Calculated properties

H-terminated Si(001)-(2×1) under +3.0% in-plane strain, neutral P atom on Si's site, 2.51 nm² surface cell | RPBE//r2SCAN+rVV10 (remark: r2SCAN+rVV10 missed its lab check) | segregation energy from layer 9 to the surface layer, negative if favorable: -0.03 eV | E_seg, 9th → 2nd layer (negative if favorable): -0.13 eV | third-layer segregation energy between the dimer rows, referenced to the ninth layer, negative if favourable: 0.21 eV | ΔE_seg (L9 → L3, sub-dimer-row site), <0 favourable: -0.26 eV | E_seg, 9th → 4th layer, between dimer rows (negative if favorable): 0.12 eV | fourth-layer segregation energy under a dimer row, referenced to the ninth layer, negative if favourable: -0.17 eV
H-terminated Si(001)-(2×1) under +3.0% in-plane strain, neutral Sb atom on Si's site, 2.51 nm² surface cell | HSE06-D3(BJ)//r2SCAN+rVV10 (remark: r2SCAN+rVV10 missed its lab check; its electronic state is in doubt) | segregation energy from layer 9 to the surface layer, negative if favorable: 0.36 eV | E_seg, 9th → 2nd layer (negative if favorable): -0.05 eV | third-layer segregation energy between the dimer rows, referenced to the ninth layer, negative if favourable: -0.10 eV | ΔE_seg (L9 → L3, sub-dimer-row site), <0 favourable: 0.10 eV | E_seg, 9th → 4th layer, between dimer rows (negative if favorable): -0.09 eV | fourth-layer segregation energy under a dimer row, referenced to the ninth layer, negative if favourable: 0.09 eV